First-principles data

We ran r2SCAN molecular dynamics on the recoil ejection of Ge from the surface of initially bare Ge(100), with buckled dimers (p(2×2)), then modified (added O: 0.8 per nm²) (kick along the outward normal to the Ge atom, which has 2 Ge-Ge and 1 Ge-O bonds to the surface and lies 0.07 Å below the highest atom, 1.28 nm² cell at 0 K, one trajectory after a recoil of 6.258 eV, the departing fragment being the kicked atoms with any ligands that hung on them, less any that have broken away) and found that its fragment magnetic moment from atomic-sphere integration, t = 14.26 fs is 0.00 μ_B, its fragment magnetic moment from atomic-sphere integration, t = 26.61 fs is 0.00 μ_B, its fragment magnetic moment from atomic-sphere integration, t = 43.88 fs is 0.23 μ_B, its fragment magnetic moment from atomic-sphere integration, t = 67.88 fs is 0.25 μ_B, its fragment magnetic moment from atomic-sphere integration, t = 94.88 fs is 0.33 μ_B and its fragment magnetic moment from atomic-sphere integration, t = 127.88 fs is 0.20 μ_B.